Calculated properties

Within r2SCAN, an H atom (of a hydroxyl; nearest O at 0.975 and 2.09 Å; its O has Zn at 2.04 Å (which has 6 O), Zn at 2.06 Å (4 O), In at 2.24 Å (6 O)) at interstitial H (charge +1; as a hydroxyl; nearest metals Zn at 2.4 Å, Zn at 2.5 Å, Ga at 2.6 Å, In at 2.8 Å and Zn at 2.8 Å) in amorphous InGaZnO4 quenched at 270 K/ps (remark: such values missed their lab check, which had only other elements; a learned potential made the glass; includes a lasting rearrangement of the glass) is found to have a C_Q (e²qQ/h) of ²H of 0.267 MHz and an EFG asymmetry parameter η of 0.03.